PBE+D4 gives neutral Hᵢ in LiF (lithium fluoride) in I4/mmm, No. 139 (+0.5% biaxial (001) strain, 32-atom supercell, F-rich conditions) (remark: doubtful: it includes the strain energy of another functional's geometry) a defect formation energy of 6.3 eV.